{"compound": "PbSrCs2Cl6", "space_group": "P4/mmm", "method": "PBE", "hole mass (harmonic mean over directions) [m_e]": 0.332}
{"compound": "Zr6CN3", "space_group": "R3", "system": "+2.25% [0001] uniaxial strain, lateral dimensions fixed", "method": "PBE", "density of states within about 0.2 eV of the Fermi level [states/eV per atom]": 0.635, "energy relative to the unstrained cell [meV/atom]": 7.908, "uniaxial stress, positive in tension [GPa]": 7.465}
{"compound": "TaTiC2", "space_group": "P4/mmm", "method": "WC", "density of states within about 0.2 eV of the Fermi level [states/eV per atom]": 0.295, "mean Fermi velocity [10⁵ m/s]": 6.827}
{"compound": "AlSc2N3", "space_group": "P-3m1", "system": "under 3 GPa", "method": "SevenNet-l3i5 (machine-learned potential)", "remark": "without LO-TO splitting", "highest zone-center phonon [cm-1]": 799}